Computed values

With optB86b-vdW, we obtain for monoclinic Au6AgIn3 (010) (P2_1/m) (4.6 Å film) (remark: doubtful: it includes the strain energy of another functional's geometry) a γ_surf of 0.84 J m⁻². With HSE06, we obtain for tetragonal Fe2TlSe2 (100) (I4/mmm) (5.4 Å film) (remark: doubtful) a work function φ of 3.85 eV. With r2SCAN+SOC, we obtain for orthorhombic BaIn2Ga (010) (Amm2) (10.1 Å film) a work function φ of 3.50 eV. With rVV10, we obtain for an atomically thin sheet of monoclinic Ca2CdI6 (C2/m) (3 layers) an electron affinity χ of 4.30 eV. With r2SCAN, we obtain for tetragonal NaAg2Cl3 (100) (I4/mmm) (7.8 Å film) a γ_surf of 0.37 J m⁻². Calculations on hexagonal Mg5Cu (10-10) (P-62m) (18.4 Å film) with HSE06 (remark: doubtful: it includes the strain energy of another functional's geometry) yield a γ_surf of 0.85 J m⁻². Calculations on cubic BaSrHfZrO6 (F-43m) with MS2 (remark: doubtful: it includes the strain energy of another functional's geometry) yield a formation energy referenced to the Fm-3m phases of Ba2HfZrO6 and Sr2HfZrO6 of 3.084 meV per atom. With r2SCAN, we obtain for Mo_Hf in tetragonal HfTiGa2 (P4/mmm) (1 in 8) a DOS within ~0.4 eV of EF of 0.573 states/eV per atom. With PBEsol, we obtain for the (100) surface of SnGe (P21) (12.6 Å film, hydrogen-capped) an ionisation energy of 4.77 eV. Calculations on monoclinic InSeS (Cm) with BEEF-vdW yield a cell volume per atom of 26.9 Å³ per atom. Calculations on V_Sc^{0} (site 3 of 3) in orthorhombic Sc3In2GaN6 (Amm2) (24-atom cell, from the pure elements) with WC (remark: doubtful: it includes the strain energy of another functional's geometry) yield a defect formation enthalpy ΔHf of 9.52 eV. Calculations on a neutral Bi interstitial in BaOsBiO6 (P312) (27-atom cell) with PBEsol yield a DOS within ~0.4 eV of EF of 0.407 states/eV per atom, a degree of spin polarisation around EF of 12.78 %, a net spin magnetic moment per cell of 4.269 μB and a largest single-site spin moment (m_max) of 0.722 μB. With r2SCAN, we obtain for trigonal AuInBi (P3m1) a Voigt–Reuss–Hill shear modulus of 11.97 GPa, an aggregate Young's modulus Y (VRH) of 33.94 GPa, an elastic constant C11 of 87.55 GPa, an elastic constant C12 of 61.02 GPa, an elastic constant C13 of 61.36 GPa and an elastic constant C33 of 77.60 GPa. Calculations on hexagonal YIr3B2 (P6/mmm) with r2SCAN yield a DOS within ~0.4 eV of EF of 0.322 states/eV per atom, a Voigt–Reuss–Hill shear modulus of 139.6 GPa, an aggregate Young's modulus Y (VRH) of 355.8 GPa, an elastic constant C11 of 484.5 GPa, an elastic constant C12 of 134.9 GPa and an elastic constant C13 of 193.5 GPa. With HSE06, we obtain for tetragonal CaAuAl (100) (P4/nmm) (19.3 Å film) (remark: doubtful: it includes the strain energy of another functional's geometry) a γ_surf of 0.94 J m⁻². Calculations on Hf2BN (Cmcm) with r2SCAN yield a cell volume per atom of 12.3 Å³ per atom. Calculations on tetragonal Rh8Sn (001) (I4/mmm) (3.8 Å film) with r2SCAN yield a γ_surf of 2.24 J m⁻². Calculations on vanadium incorporated on the S sublattice in gamma-anhydrous calcium sulfate (P6_422) (1 in 6) with r2SCAN yield a unit-cell edge length a of 7.027 Å, a lattice constant c of 6.364 Å, a mean distance between the dopant and its 4 nearest neighbours of 1.696 Å and a volume change per atom of 2.774 %. Calculations on monoclinic Fe2RuCo5Ni2 (Cm) with PBEsol yield a magnetization M of 1.29 μB per atom. Calculations on V_K^{0} (12-fold site) in rhombohedral potassium iodate (R3) (40-atom cell) with r2SCAN yield a theoretical widest band gap in the vicinity of the Fermi level of 3.327 eV and a theoretical energy gap between occupied and unoccupied states of 0.000 eV. Experimentally, undoped KIO3 (P1) has an optical gap of 4.02 eV (single crystal, 298 K, optical absorption edge). With HSE06, we obtain for the (100) surface of CdSnZn2Te4 (I-4) (9.8 Å film) an electron affinity χ of 4.18 eV. Calculations on a film, in (100) orientation, of Ru4Ir4Co (about 8 Å thick (on the ordered crystal's own axes)) with PBEsol yield a magnetization M of 0.14 μB per atom. With PET-OMAD-S+D3(BJ) (machine-learned potential), we obtain for Ir8Te5S7 (P1) a K0 of 167 GPa. Calculations on A15 V3Au (Pm-3n) with LDA yield a DOS within ~0.4 eV of EF of 1.455 states/eV per atom.